DFT results

We ran r²SCAN+rVV10 with HSE06 band edges + a hydrogenic model with r²SCAN's band mass on Sb at the Se position in 2H-molybdenum diselenide (in the growth that favours it most, with chemical potentials relative to the elements of -0.06 eV for Sb and -1.13 eV for Se) (remark: not checked against measurements) and found that its formation energy in the 0 charge state with the Fermi level at the valence band maximum is 1.24 eV.